{"formula": "cubic Cl6KScTl2", "sg": "#225", "xc": "HSE06", "computed band gap [eV]": 5.10}
{"formula": "tetragonal BaLa2O10Sn3", "sg": "#123", "xc": "HSE06", "computed band gap [eV]": 3.97}
{"formula": "orthorhombic CuNa2P", "sg": "#63", "xc": "DD-r²SCANH with spin-orbit coupling", "computed band gap [eV]": 1.39}
{"formula": "trigonal BiBr6Li3", "sg": "#157", "xc": "HSE06", "computed band gap [eV]": 4.23}
{"formula": "Sr2Hg2U3O12", "sg": "C2/m", "xc": "HSE06", "computed band gap [eV]": 2.45}
{"formula": "cubic BiNb7", "sg": "#200", "xc": "r²SCAN", "computed band gap [eV]": 0.00}
{"formula": "tetragonal AlAs4CuGeSi", "sg": "#82", "xc": "r²SCAN", "computed band gap [eV]": 0.80}
{"formula": "monoclinic Ca2CuLiSb4", "sg": "#6", "xc": "r²SCAN+rVV10", "computed band gap [eV]": 0.00}